## PtCoSi4 (R-3m)
SevenNet-l3i5 (machine-learned potential) results
C44: 28.66 GPa